Na4NiOF4 (R-3m)
functional: r2SCAN+U
volume per atom: 11.5 A^3/atom

hexagonal Tl3Rb (P63/mmc)
functional: DFT-r2SCAN
formation energy per atom: -0.10 eV/atom

CoFe4AlO8 (R3m)
functional: r2SCAN+U
bipolar energy splitting: 1.37 eV

tetragonal PbI2 (plumbous iodide) (I41/amd)
functional: DFT-PBE
formation energy per atom: -0.62 eV/atom
expt.: PbI2 (P-3m1): formation enthalpy = -175.2 kJ/mol, or -0.6053 eV/atom (298.15 K)

CoPdS2Br2 (P-3m1)
functional: r2SCAN+rVV10
formation energy per atom: -0.42 eV/atom

tetragonal VCrMnO6 (P42nm)
functional: r2SCAN+U
formation energy per atom: -2.15 eV/atom

orthorhombic AgYEu2Se4 (Cmmm)
functional: DFT-r2SCAN
volume per atom: 26.7 A^3/atom

monoclinic Fe3Li5O8 (C2/m)
functional: r2SCAN+U
net magnetization: 0.00 μB/atom

monoclinic Mn3Cd5I16 (C2)
functional: r2SCAN+rVV10
crystallographic density Dx: 4.82 g/cc
decomposition energy (negative if stable): 44 meV atom⁻¹
cohesive energy (E_coh): 2.38 eV/atom

hexagonal ScLiCl2 (P63/mmc)
functional: DFT-r2SCAN
formation energy per atom: -1.68 eV/atom

orthorhombic VFe3O6 (Ima2)
functional: r2SCAN+U
calculated E_gap: 0.62 eV

orthorhombic SnFeCsS3 (Cmcm)
functional: r2SCAN+rVV10
formation energy per atom: -0.79 eV/atom

NaOsF6 (R-3)
functional: r2SCAN+rVV10
largest atom-resolved magnetic moment: 1.42 Bohr magnetons
magnetisation μ0M: 0.00 T
energy by which FM order is favored over the best competing order: -1 meV per magnetic atom

orthorhombic Li2RbAs (Pmmn)
functional: r2SCAN+rVV10
calculated E_gap: 1.05 eV

tetragonal RhLaAs (I41md)
functional: r2SCAN+rVV10
crystallographic density Dx: 8.05 g/cc
decomposition energy (negative if stable): -2 meV atom⁻¹
cohesive energy (E_coh): 5.65 eV/atom
D(EF): 0.49 per eV per atom

orthorhombic SiNH (Pca21)
functional: evGW0
calculated E_gap: 7.70 eV